{"compound": "a free-standing (001) film of 4 cation layers cut from polar orthorhombic (Pca21) HfO2", "system": "polar axis c, 1×2 cell, with 1 × (O²⁻ added on the positive face and O²⁻ taken off on the negative face) per 52 Å² cell", "method": "r2SCAN+rVV10", "remark": "not checked against measurements; it may have no barrier to the lower form; only metastable", "average Bader charge on the cations of cation plane 1, counting from the surface with positive polarization charge [e]": 2.57, "average Bader charge on the cations of cation plane 2, counting from the surface with positive polarization charge [e]": 2.64, "average Bader charge on the cations of cation plane 3, counting from the surface with positive polarization charge [e]": 2.66, "average Bader charge on the cations of cation plane 4, counting from the surface with positive polarization charge [e]": 2.58}
{"compound": "CH₂CHCH₂-precovered Rh(111) (3.0 CH₂CHCH₂ per nm²) with adsorbed N₂", "system": "slab cell with a surface area of 1.01 nm²", "method": "r2SCAN+rVV10//rev-vdW-DF2", "remark": "the same calculation in rev-vdW-DF2 missed its lab check on clean surfaces; the slab's lower magnetic state isn't used", "energy of adsorption (negative = exothermic) [eV]": -0.73, "change in adsorbate binding energy from the clean surface (positive = weakened, negative = strengthened) [eV]": 0.03}
{"compound": "gallium monoarsenide", "system": "gallium on the arsenic site next to gallium on the arsenic site, charge -2, atom: As with 4 Ga at 2.40 to 2.46 Å, 3.9 Å from the defect", "method": "DFT-r2SCAN", "ground-state q_Bader(As) [e]": -0.68, "Bader charge difference Δq of As (defective minus pristine crystal) [e]": -0.01}
{"compound": "hexagonal 2H-MoSe₂ (P63/mmc) with Se sites 2.08% occupied by Br (6.7×10²⁰ dopants/cm³)", "system": "layered crystal in bulk form, neutral dopant superlattice, r2SCAN+rVV10 cell parameters of the undoped host, SOC excluded", "method": "TASK on r2SCAN+rVV10 geometries", "remark": "not checked against measurements; its carriers are neither clearly free nor bound; the conduction band edge is ill-defined", "shift ΔE of the lowest CBM-derived majority-spin level upon doping [eV]": -0.254, "spectral weight of the lowest sublevel of the split conduction band edge (majority spin) [%]": 20, "2nd-lowest majority-spin CBM sublevel shift (doped minus undoped) [eV]": -0.068, "spectral weight of the second-lowest CBM-derived level (majority spin) [%]": 21, "ΔE on doping of the third-lowest level into which the CB edge splits, majority spin [eV]": -0.026, "w3 of the split conduction band minimum (majority spin) [%]": 40}